Task: estimate the MN12-SX result for Cs2NaTaTe4 [I-42m].
Answer: calculated energy band gap 2.0 eV

Q: What does HSE06 give for MgGeP$_{2}$O$_{8}$ [C2/m] (+1% uniaxial strain along [001])?
A: The calculated minimum direct band gap is 5.665 eV.

Q: What does PBEsol on HSE06 bands with spin–orbit coupling give for InRbO$_{2}$ [R$\bar{3}$m]?
A: The one-third of the trace of the electron mobility tensor at room temperature is 149.7 cm² V⁻¹ s⁻¹, the μ$_{e}$,ab (300 K) is 166.2 cm² V⁻¹ s⁻¹, the electron mobility (∥ c, 300 K) is 116.8 cm² V⁻¹ s⁻¹, the μ$_{n}$ (∥ stress, 300 K) is 116.8 cm² V⁻¹ s⁻¹ and the average μ$_{e}$ perpendicular to the stress direction at room temperature is 166.2 cm² V⁻¹ s⁻¹.

Task: estimate the HSE06+D3(BJ) result for 1T-vanadium(IV) sulfide (+2.4% uniaxial strain along [11-20]).
Answer: min. optical phonon freq. at Γ (imag. as negative) 192.9 cm⁻¹